Computed values

Calculations on the (100) surface of Ti2NiP [P21/m] (9.1 Å film) with r2SCAN meta-GGA yield a work function of 4.26 eV.

Calculations on the Ga2 La1 Mg1 Ni2(11-20) surface [P-3m1] (4.2 Å film) with DFT-LDA yield a work function of 3.91 eV.